We ran DFT-r2SCAN on iron at an interstitial site (Fe_i) in 4H-silicon carbide (4H polytype, neutral defect with 2 unpaired electrons) (remark: rough, as an atom is too loosely held to be harmonic) and found that its Fe–Si stretching force constant for the 5th to 6th nearest Si atoms is 5.4 eV/Å².